First-principles data

Mg6Pd2Zn(11-20) slab in No. 164, 4.6-Å-thick slab / r2SCAN / calculated Eg: 0.00 eV